Crystal & Space group & Theory & Remark & Highest Γ-point phonon frequency [cm^-1] \\
\hline
AsPS3 & P21/c & PET-OMat-S+D3(BJ) (machine-learned potential) & without LO-TO splitting & 461 \\
CrFeSb2 (chromium iron antimonide) & P-3m1 & PET-OMat-S (machine-learned potential) & without LO-TO splitting & 226 \\
NbReGe4 (niobium rhenium germanide) & C2/m & MACE-MPA-0 (machine-learned potential) & without LO-TO splitting & 214 \\
Ti-Ta-Ru-Cu compound Ti3Ta3Ru4Cu2 & P-3m1 & PET-OMAD-S (machine-learned potential) & without LO-TO splitting & 238 \\
NbMoN2 (niobium molybdenum nitride) & P-6m2 & GGA-PBEsol & without LO-TO splitting & 645 \\
W-Cr compound W4Cr & R-3m & PET-OMat-S (machine-learned potential) & without LO-TO splitting & 253 \\
Zn2PI & R3m & SevenNet-l3i5+D3(BJ) (machine-learned potential) & without LO-TO splitting & 344 \\
CuGaSeTe & Cc & MACE-MPA-0 (machine-learned potential) & without LO-TO splitting & 211 \\
ordered InSe0.5S0.5 & P-3m1 & DFT-LDA & without LO-TO splitting & 284 \\
CrGeTe2 & Pnnm & PET-OMat-S (machine-learned potential) & without LO-TO splitting & 181 \\
Fe2CoNi & Pmmm & PET-OMat-S (machine-learned potential) & without LO-TO splitting & 284 \\
Ga2Al3AsSb4 & Imm2 & GGA-PBE & without LO-TO splitting & 333 \\
SnPtS2Se2 & Pm & PBE+D3(BJ) & without LO-TO splitting & 308 \\
Rh-Co compound RhCo4 & Immm & MACE-MPA-0 (machine-learned potential) & without LO-TO splitting & 217 \\
Ni-Ag-Cu compound NiAgCu2 & I-4m2 & PET-OMat-S (machine-learned potential) & without LO-TO splitting & 235 \\
CaMgO4 (calcium magnesium oxide) & P21/c & GGA-PBEsol & without LO-TO splitting & 894 \\